Within r²SCAN, the (11-20) face of erbium copper tin sulfide Er₃CuSnS₇ (space group P6₃) (half a plane of Cu₂Sn₂S₂ termination above ErS₂, from the bulk band edges) (remark: 4f levels left out) is found to have an electron affinity (EA) of 4.22 eV.

The (010) surface of Ag3FeF8 (space group P1) (ending in F over F and Fe, from the bulk band edges) was studied in HSE06, where its electron affinity (EA) equals 7.01 eV.

The (021) surface of MnSc2TeO8 (space group Cmmm) (ending in half a plane of TeO2 over O, from the bulk band edges) was studied in r2SCAN+U, where its electron affinity (EA) equals 4.95 eV.

Within HSE06, the Cu₄SiP₈(100) surface (space group I4₁/a) (P termination above Cu, from the bulk band edges) is found to have an electron affinity (EA) of 3.41 eV.

Within r²SCAN, the Ni₂W(CN)₈(101) surface (space group I4/mcm) (C termination above C (out of CN), N (out of CN) and N, from the bulk band edges) is found to have an electron affinity (EA) of 3.92 eV.

Within HSE06, the (010) face of magnesium selenide MgSe₂ (space group Pnnm) (Se termination above Mg, from the bulk band edges) is found to have an electron affinity (EA) of 3.84 eV.

The (11-1) face of silver nickel chromium sulfide Ag₂NiCr₂S₆ (space group C2/m) (S termination above AgCr, from the bulk band edges) was studied in r²SCAN, where its electron affinity (EA) equals 5.68 eV.

Within r2SCAN+rVV10, the InSb₃S₆(10-1) surface (space group P2₁/m) (S (out of SbS) termination above In and S, from the bulk band edges) is found to have an electron affinity (EA) of 4.77 eV.

Within r²SCAN, the half-Heusler TaCoSn(311) surface (space group F-43m) (half a plane of Sn termination above Co, from the bulk band edges) is found to have an electron affinity (EA) of 3.79 eV.

Within r²SCAN, the barite-type BaCrO₄(100) surface (BaO termination above O, from the bulk band edges) is found to have an electron affinity (EA) of 2.85 eV.

Within r²SCAN, the (101) surface of chalcopyrite CdSiAs2 (space group I-42d) (ending in half a plane of As over Cd, from the bulk band edges) is found to have an electron affinity (EA) of 3.65 eV. As measured, CdSiAs2 (chalcopyrite, I-42d) has an electron affinity of 3.85 eV.

the beta-MoSi₂(10-10) surface (space group P6₂22) (2 Si termination above Si, from the bulk band edges) was studied in HSE06, where its electron affinity (EA) equals 3.91 eV.

Within r2SCAN+rVV10, the (101) surface of Cs2MoS4 (space group Pnma) (ending in 2 S over Cs, from the bulk band edges) is found to have an electron affinity (EA) of 3.69 eV.

Within HSE06, the double perovskite NaBa₂ReO₆(100) surface (half a plane of Ba termination above O, from the bulk band edges) is found to have an electron affinity (EA) of 1.60 eV.

Within r2SCAN+rVV10, the (101) face of strontium gold tin sulfide SrAu₂SnS₄ (space group I222) (half a plane of Au termination above S, from the bulk band edges) is found to have an electron affinity (EA) of 4.71 eV.

The (015) face of cadmium zinc selenide CdZnSe₂ (space group Pnma) (Zn termination above Se, from the bulk band edges) was studied in r2SCAN+rVV10, where its electron affinity (EA) equals 4.32 eV.

Within r²SCAN, the (10-14) face of calcium zirconium oxide CaZrO₃ (space group R-3c) (O termination above CaZrO, from the bulk band edges) is found to have an electron affinity (EA) of 1.97 eV.

Within HSE06, the (001) face of calcium scandium oxide CaSc₂O₄ (space group Pnma) (O termination above O and Ca, from the bulk band edges) is found to have an electron affinity (EA) of 1.60 eV.

Within r2SCAN+rVV10, the (110) face of magnesium indium tin arsenide MgIn₂SnAs₄ (space group I-42m) (MgSnAs₂ termination above In₂As₂, from the bulk band edges) is found to have an electron affinity (EA) of 4.58 eV.

The (010) surface of ZnInF3 (space group Cmcm) (ending in In over 2 F, from the bulk band edges) was studied in r2SCAN+rVV10, where its electron affinity (EA) equals 4.06 eV.

The (100) surface of MgZnSe2 (space group Pmc21) (ending in MgSe over ZnSe, from the bulk band edges) was studied in HSE06, where its electron affinity (EA) equals 3.31 eV.

Within r²SCAN, the (011) face of Cs-Tl compound CsTl (space group Fddd) (Cs termination above Cs and Cs, from the bulk band edges) is found to have an electron affinity (EA) of 1.36 eV.

Within HSE06, the AgRh(SO₄)₂(001) surface (space group C2/m) (half a plane of Ag termination above O, from the bulk band edges) is found to have an electron affinity (EA) of 3.49 eV.

Within HSE06, the (112) surface of ZnSO4 (space group Cmcm) (ending in O over O, from the bulk band edges) is found to have an electron affinity (EA) of 3.47 eV.

the layered perovskite Li₂La₂Ti₃O₁₀(101) surface (O termination above La, from the bulk band edges) was studied in HSE06, where its electron affinity (EA) equals 2.13 eV.

The (130) surface of CaReO4Cl·2H2O (space group Cmcm) (ending in O (out of ReO4) over ClH2, ReO3 (out of ReO4) and Ca, from the bulk band edges) was studied in r²SCAN, where its electron affinity (EA) equals 4.33 eV.

Within r²SCAN, the hexagonal BaAl₂O₄(0001) surface (space group P6₃) (Ba₃O₃ termination above BaO, from the bulk band edges) is found to have an electron affinity (EA) of 0.21 eV.

The (130) face of barium copper scandium selenide BaCuScSe₃ (space group Cmcm) (Cu termination above Ba, from the bulk band edges) was studied in HSE06, where its electron affinity (EA) equals 2.87 eV.

the LiZn(SO₄)F(101) surface (space group Pnma) (O (out of SOF) termination above 2 O, ZnO, S₂O (out of S₂O₂) and ZnO, from the bulk band edges) was studied in HSE06, where its electron affinity (EA) equals 3.03 eV.

Within HSE06, the (100) face of rubidium copper titanium sulfide Rb₂Cu₂TiS₄ (space group P4₂/mcm) (half a plane of Cu termination above Rb, from the bulk band edges) is found to have an electron affinity (EA) of 1.58 eV.

The (110) surface of Gd2Ti2O7 (space group Fd-3m) (ending in half a plane of GdTi over 2 O, from the bulk band edges) was studied in HSE06, where its electron affinity (EA) equals 2.46 eV.

The (001) surface of Ba2GeSe2S2 (space group P21/m) (ending in Ba over S, from the bulk band edges) was studied in HSE06, where its electron affinity (EA) equals 2.01 eV.